Simulation summary

Formula; System; Theory; Remark; ETS relative to neutral DB + HCl(g) [eV]
Si dangling bond back-bonded to three Si atoms near the HfSiO₄/Si(001) interface; 0.5 Å into the Si from interface 2, the lower (001) face of Si against HfSiO4, total charge 0, reaction: Si• + HCl → Si-Cl + H; HSE; "one path at one site in one model; a route with other bond changes is lower; the released atom ends up bonded, not free; not checked against measurements"; 1.05